First-principles data

* CaAg₂In(110) surface (No. 225), thickness t = 4.9 Å: PET-OMAD-S (machine-learned potential) surface energy per unit area 0.6 J/m^2
* Pd₃Ge₄ (No. 166), zinc-for-palladium substitution (Zn_Pd) (next to 7 Ge and 1 Pd), substitution level 1/12: hybrid DFT (HSE06) energy of substitution 1.4 eV
* HfPdSi (No. 62), neutral interstitial hydrogen (Hᵢ), 24-atom cell, chemical potentials of the pure elements: PET-MAD-S 1.6 (machine-learned potential) defect formation enthalpy ΔH_f 0.3 eV
* ZrTi₂VSi₈ (No. 38), neutral silicon vacancy (Vac_Si) (next to 4 Si, 2 Ti and 2 V), 36-atom cell, chemical potentials of the pure elements: PET-OMAD-S (machine-learned potential) defect formation enthalpy ΔH_f 1.3 eV
* Ti₃Fe₂Pd(110) surface (No. 123), thickness t = 10.1 Å: hybrid DFT (HSE06) work function φ 4.3 eV
* KNaPuCl6 (Cm): LDA+U (remark: doubtful: it includes the strain energy of another functional's geometry) formation energy referenced to the C2/m phases of K₂PuCl₆ and Na₂PuCl₆ 8.008 meV per atom
* Hg2SnSiAs4 (I-4), (100) surface, 15.0 Å film: HISS computed VBM–CBM gap 1.1 eV
* SrCu2O2 (I41/amd), Ir substituting for Sr, 25% Ir: DFT (r2SCAN) net spin magnetic moment per cell 3 μ_B
* orthorhombic bismuth metasilicate (No. 36): rMS-RPBEl computed width of the largest electronic gap close to E_F 2.985 eV, computed ε(lowest unoccupied) − ε(highest occupied) 2.985 eV
* Sc₂VO₅ (No. 82), indium-for-vanadium substitution (In_V) (4-fold site), substitution level 1/5: PBE0 (remark: doubtful) computed width of the largest electronic gap close to E_F 2.217 eV
* Ru2PtCuAl2 (P4/mmm), (110) surface, 6.4 Å film: r2SCAN+rVV10+SOC (remark: doubtful: it includes the strain energy of another functional's geometry) surface energy per unit area 2.3 J/m^2
* Ni₃Co₂Pt (No. 6): hybrid DFT (HSE06) computed VBM–CBM gap 0.0 eV
* Nb₂Sn₃S₆Se₄ (No. 1), indium-for-tin substitution (In_Sn) (next to 4 S and 2 Se), substitution level 1/6: HSE06+D3(BJ) (remark: doubtful: it includes the strain energy of another functional's geometry) energy of substitution 0.0 eV
* CuTeSe(110) surface (No. 198), thickness t = 8.9 Å: DFT (PBEsol) surface energy per unit area 0.4 J/m^2
* Al₆PAs₅ (No. 8), neutral aluminum vacancy (V_Al) (site 3 of 4), 36-atom simulation cell: rSCAN (remark: doubtful: the moment doesn't fit the electron count, so bands are partly filled on this k-mesh) net spin magnetic moment per cell 1.778 μ_B, highest spin moment of any atom 0.201 μ_B
* Sc₃SiC (No. 221), indium-for-silicon substitution (In_Si), In doping level: 25%: MGGAC mean density of states in a window of roughly ±0.4 eV centred on E_F 0.359 states/eV per atom